r²SCAN+U+rVV10 gives Tl2Ni(SeO3)2 [C2/m] an E(VB) − E(VB−1) in the spin channel of the valence-band maximum of 0.11 eV.
r²SCAN+rVV10 gives Gd2GeBr2 [P-3m1] an E(VB) − E(VB−1) in the spin channel of the valence-band maximum of 0.01 eV.
r²SCAN gives CuInF5 [C2/c] an E(VB) − E(VB−1) in the spin channel of the valence-band maximum of 0.00 eV.
r²SCAN+rVV10 gives ScThI6 [P-31m] an E(VB) − E(VB−1) in the spin channel of the valence-band maximum of 1.60 eV.
r²SCAN+U gives NaMnCl3 [R-3] an E(VB) − E(VB−1) in the spin channel of the valence-band maximum of 0.00 eV.
r²SCAN+rVV10 predicts that K3Y3NpSe8 [R-3m] has an E(VB) − E(VB−1) in the spin channel of the valence-band maximum of 0.02 eV.
r²SCAN+rVV10 gives CuPtCl4 [C2/c] an E(VB) − E(VB−1) in the spin channel of the valence-band maximum of 0.06 eV.
r²SCAN+U gives CrZrNbO6 [P4_2nm] an E(VB) − E(VB−1) in the spin channel of the valence-band maximum of 0.00 eV.
r²SCAN+U gives SnVF4 [C2/c] an E(VB) − E(VB−1) in the spin channel of the valence-band maximum of 0.04 eV.
r²SCAN gives Ba3CaOs2O9 [P-3m1] an E(VB) − E(VB−1) in the spin channel of the valence-band maximum of 0.06 eV.
r²SCAN+rVV10 gives CdFeCl14 [P1] an E(VB) − E(VB−1) in the spin channel of the valence-band maximum of 0.02 eV.
r²SCAN predicts that defect chalcopyrite manganese gallium selenide has an E(VB) − E(VB−1) in the spin channel of the valence-band maximum of 0.05 eV.
r²SCAN+U gives CsCoHP3O10 [C2] an E(VB) − E(VB−1) in the spin channel of the valence-band maximum of 0.13 eV.
r²SCAN+U gives tricobalt tellurate (Co3TeO6) [R3] an E(VB) − E(VB−1) in the spin channel of the valence-band maximum of 0.00 eV.
r²SCAN+rVV10 predicts that YbAg3Cl6 [P-1] has an E(VB) − E(VB−1) in the spin channel of the valence-band maximum of 0.00 eV.
r²SCAN+U gives Mg2NbMoO6 [R3] an E(VB) − E(VB−1) in the spin channel of the valence-band maximum of 0.01 eV.
r²SCAN predicts that CaMn2P2 [P-3m1] has an E(VB) − E(VB−1) in the spin channel of the valence-band maximum of 0.03 eV.
r²SCAN+U+rVV10 gives Sr3Fe2O5Br2 [I4/mmm] an E(VB) − E(VB−1) in the spin channel of the valence-band maximum of 0.00 eV.
r²SCAN predicts that iron thioaluminate (FeAl2S4) [I-4] has an E(VB) − E(VB−1) in the spin channel of the valence-band maximum of 1.13 eV.
r²SCAN predicts that LiMnNp2O8 [Cmmm] has an E(VB) − E(VB−1) in the spin channel of the valence-band maximum of 0.00 eV.
r²SCAN predicts that HfSnMoO6 [P4_2nm] has an E(VB) − E(VB−1) in the spin channel of the valence-band maximum of 0.00 eV.
r²SCAN gives Ba2PuSbO6 [I4/m] an E(VB) − E(VB−1) in the spin channel of the valence-band maximum of 0.05 eV.
r²SCAN predicts that MnPd2O6 [Pnnm] has an E(VB) − E(VB−1) in the spin channel of the valence-band maximum of 0.00 eV.
r²SCAN+U gives RbTi4O8 [Cm] an E(VB) − E(VB−1) in the spin channel of the valence-band maximum of 2.84 eV.